DFT results

| Formula | Symmetry | Case | Theory | Remark | Binding energy of one added Ag atom [eV] |
|---|---|---|---|---|---|
| BaTi6O13 (barium hexatitanate) | P-1 | Ag interstitial (Ag_{i}) | DFT (r2SCAN) | may include the filling of a band | -3.98 |